Simulation summary

1. BiSbGeO5 (space group Cm), +2.4% uniaxial strain along [001], other dimensions held: r2SCAN mean nearest-neighbour distance 1.903 angstrom, d_min(Ge–first shell) 1.733 angstrom, distance from Ge to its farthest first-shell neighbor 1.798 angstrom